[PET-OMat-S (machine-learned potential)] monoclinic Si₃Ge₃N₈ (#6), -2.4% biaxial strain in the (001) plane: elastic strain energy = 17.01 meV per atom, half-trace of the in-plane stress tensor (compression negative) = -10.01 GPa
[PBEsol] rhombohedral HgB₂TiO₆ (#148), -1.5% biaxial strain in the (0001) plane: elastic strain energy = 4.312 meV per atom, half-trace of the in-plane stress tensor (compression negative) = -4.185 GPa
[PET-OMat-S (machine-learned potential)] LiFeNbO4 (Imma), +4.5% shear strain between [100] and [010]: elastic strain energy = 1.278 meV per atom, shear stress τ = 1.010 GPa
[PET-OMat-S (machine-learned potential)] rhombohedral Al₂PSb (#160), -1% biaxial strain in the (0001) plane: elastic strain energy = 1.881 meV per atom, half-trace of the in-plane stress tensor (compression negative) = -1.207 GPa
[PET-OMAD-S (machine-learned potential)] tetragonal PbHfBa₂O₆ (#123), -0.75% biaxial strain in the (001) plane: elastic strain energy = 1.624 meV per atom, half-trace of the in-plane stress tensor (compression negative) = -2.349 GPa
[PET-MAD-S 1.6 (machine-learned potential)] orthorhombic TiHfPbSrO₆ (#25), -2.4% uniaxial strain along [100]: elastic strain energy = 5.527 meV per atom, uniaxial stress (+ tensile, − compressive) = -5.500 GPa
[Stillinger-Weber (force field)] rhombohedral Hg₂SeTe (#160), +1% biaxial strain in the (10-10) plane: elastic strain energy = 1.314 meV per atom, half-trace of the in-plane stress tensor (compression negative) = 0.680 GPa
[EAM (force field)] cubic Fe (#225), +1.6% biaxial strain in the (001) plane: elastic strain energy = 1.209 meV per atom, half-trace of the in-plane stress tensor (compression negative) = 0.761 GPa
[LDA] hexagonal MoZrS₄ (#187), +1.5% uniaxial strain along [11-20]: elastic strain energy = 1.695 meV per atom, uniaxial stress (+ tensile, − compressive) = 1.986 GPa
[PBEsol] rhombohedral GaInN₂ (#160), +1.5% biaxial strain in the (0001) plane: elastic strain energy = 5.472 meV per atom, half-trace of the in-plane stress tensor (compression negative) = 4.450 GPa
[r²SCAN+rVV10] hexagonal SiC (#187), +2% uniaxial strain along [1-100], other dimensions held: elastic strain energy = 9.268 meV per atom, uniaxial stress (+ tensile, − compressive) = 10.51 GPa
[PBEsol] orthorhombic GaIn₂Sb₃ (#44), +0.8% uniaxial strain along [010]: elastic strain energy = 0.295 meV per atom, uniaxial stress (+ tensile, − compressive) = 0.510 GPa
[PET-OMAD-S (machine-learned potential)] trigonal AlMo₂Zr₃N₆ (#156), -1.5% uniaxial strain along [0001]: elastic strain energy = 3.577 meV per atom, uniaxial stress (+ tensile, − compressive) = -6.957 GPa
[LDA] hexagonal MgS (#186), -1% biaxial strain in the (0001) plane: elastic strain energy = 1.358 meV per atom, half-trace of the in-plane stress tensor (compression negative) = -0.975 GPa
[PET-OMAD-S (machine-learned potential)] β-Sn, -2.4% uniaxial strain along [110], other dimensions held: elastic strain energy = 4.386 meV per atom, uniaxial stress (+ tensile, − compressive) = -2.320 GPa
[rigid-ion Morse (force field)] Mg3ZnSi2O8 (R-3m), +2.4% biaxial strain in the (0001) plane: elastic strain energy = 11.96 meV per atom, half-trace of the in-plane stress tensor (compression negative) = 7.946 GPa
[MACE-MPA-0 (machine-learned potential)] rhombohedral Cr₂ZrHf₂N₅ (#160), +1% biaxial strain in the (0001) plane: elastic strain energy = 2.705 meV per atom, half-trace of the in-plane stress tensor (compression negative) = 4.054 GPa
[PET-MAD-S 1.6 (machine-learned potential)] tetragonal Ru₅Nb₂Ta₃ (#123), -3% biaxial strain in the (110) plane, other dimensions held (remark: doubtful: it relaxed to a cell whose proportions differ from the given one's by over 8%): elastic strain energy = 41.89 meV per atom, half-trace of the in-plane stress tensor (compression negative) = -15.59 GPa
[PBE] InAu7O4 (C2/m), +3% biaxial strain in the (100) plane: elastic strain energy = 2.323 meV per atom, half-trace of the in-plane stress tensor (compression negative) = 0.657 GPa
[SevenNet-0 (machine-learned potential)] pre-perovskite PbTiO3 (I4/m), +2% biaxial strain in the (110) plane: elastic strain energy = 4.610 meV per atom, half-trace of the in-plane stress tensor (compression negative) = 2.316 GPa
[optB88-vdW] monoclinic PdPtTeSe₃ (#7), +2% biaxial strain in the (001) plane (remark: doubtful: it relaxed to a cell whose proportions differ from the given one's by over 8%): elastic strain energy = 5.399 meV per atom, half-trace of the in-plane stress tensor (compression negative) = 1.723 GPa
[GFN1-xTB (tight binding)] monoclinic AlGa₃O₆ (#8), -1.5% biaxial strain in the (001) plane, other dimensions held: elastic strain energy = 4.665 meV per atom, half-trace of the in-plane stress tensor (compression negative) = -4.655 GPa
[PET-OMat-S (machine-learned potential)] β-BeO, -1% biaxial strain in the (001) plane: elastic strain energy = 1.862 meV per atom, half-trace of the in-plane stress tensor (compression negative) = -4.075 GPa
[PET-MAD-S 1.6 (machine-learned potential)] beta-PbLi (#221), -2.4% uniaxial strain along [110]: elastic strain energy = 1.209 meV per atom, uniaxial stress (+ tensile, − compressive) = -0.724 GPa